Computed values

Crystal, Symmetry, Method, Result
Ca2AgAu2, Immm, r2SCAN, Ca 3d partial density of states at the Fermi level per eV per Ca atom 0.43; Ag 4d partial density of states at the Fermi level per eV per Ag atom 0.034; Au 5d partial density of states at the Fermi level per eV per Au atom 0.046
V2Rh3Cu, #65, r2SCAN, V 3d partial density of states at the Fermi level per eV per V atom 0.92; Rh 4d partial density of states at the Fermi level per eV per Rh atom 0.40; Cu 3d partial density of states at the Fermi level per eV per Cu atom 0.15
Sc6Al2ON, #225, r2SCAN, Sc 3d partial density of states at the Fermi level per eV per Sc atom 0.86; Al 3p partial density of states at the Fermi level per eV per Al atom 0.012; O 2p partial density of states at the Fermi level per eV per O atom 0.030; N 2p partial density of states at the Fermi level per eV per N atom 0.018
Y5RuCu4, #123, r2SCAN, Y 4d partial density of states at the Fermi level per eV per Y atom 0.71; Ru 4d partial density of states at the Fermi level per eV per Ru atom 0.46; Cu 3d partial density of states at the Fermi level per eV per Cu atom 0.096
ZrSiP2, #6, r2SCAN, Zr 4d partial density of states at the Fermi level per eV per Zr atom 0.022; Si 3p partial density of states at the Fermi level per eV per Si atom 0.009; P 3p partial density of states at the Fermi level per eV per P atom 0.007
Ni2ZnB, C2/m, r2SCAN, Ni 3d partial density of states at the Fermi level per eV per Ni atom 0.40; Zn 3d partial density of states at the Fermi level per eV per Zn atom 0.009; B 2p partial density of states at the Fermi level per eV per B atom 0.20
Mn2PdAu2, #12, r2SCAN, Mn 3d partial density of states at the Fermi level per eV per Mn atom 0.26; Pd 4d partial density of states at the Fermi level per eV per Pd atom 0.17; Au 5d partial density of states at the Fermi level per eV per Au atom 0.059
Zr5CuBi3, #193, r2SCAN, Zr 4d partial density of states at the Fermi level per eV per Zr atom 0.73; Cu 3d partial density of states at the Fermi level per eV per Cu atom 0.13; Bi 6s partial density of states at the Fermi level per eV per Bi atom 0.010; Bi 6p partial density of states at the Fermi level per eV per Bi atom 0.069
La3Pd4Cu2, #12, r2SCAN, La 5d partial density of states at the Fermi level per eV per La atom 0.56; La 4f partial density of states at the Fermi level per eV per La atom 0.046; Pd 4d partial density of states at the Fermi level per eV per Pd atom 0.13; Cu 3d partial density of states at the Fermi level per eV per Cu atom 0.082
BaCoRuAs2, #119, r2SCAN, Ba 5d partial density of states at the Fermi level per eV per Ba atom 0.49; Co 3d partial density of states at the Fermi level per eV per Co atom 0.55; Ru 4d partial density of states at the Fermi level per eV per Ru atom 0.47; As 4s partial density of states at the Fermi level per eV per As atom 0.021; As 4p partial density of states at the Fermi level per eV per As atom 0.21
Sr2MgAg4Al3, #115, r2SCAN, Sr 4d partial density of states at the Fermi level per eV per Sr atom 0.72; Ag 4d partial density of states at the Fermi level per eV per Ag atom 0.072; Al 3p partial density of states at the Fermi level per eV per Al atom 0.92
InSnSb, Cm, r2SCAN+rVV10, In 5s partial density of states at the Fermi level per eV per In atom 0.094; In 5p partial density of states at the Fermi level per eV per In atom 0.25; Sn 5s partial density of states at the Fermi level per eV per Sn atom 0.061; Sn 5p partial density of states at the Fermi level per eV per Sn atom 0.33; Sb 5s partial density of states at the Fermi level per eV per Sb atom 0.047; Sb 5p partial density of states at the Fermi level per eV per Sb atom 0.32